Simulation summary

crystal & symmetry & theory & remark & result \\
\hline
AgAuP3 & C2/m & DFT (r2SCAN) & By 300 K the gap moves by over half of itself, which is too much for a theory of second order & bandgap temperature coefficient dE_g/dT at 300 K 0.41 meV/K; energy gap shift due to zero-point motion 19 meV; vibrational correction to the energy gap at 300 K including zero-point motion 124 meV; change in band gap from 0 to 300 K 105 meV; orientationally averaged clamped-ion permittivity 13.60 \\
BaSbO2Cl & #63 & DFT (r2SCAN) & - & energy above hull (E_hull) 0.0 meV per atom; crystal binding energy relative to isolated atoms 4.64 eV atom⁻¹; ρ 5.15 g/cc; SOC-corrected formation energy -2.321 eV atom⁻¹ \\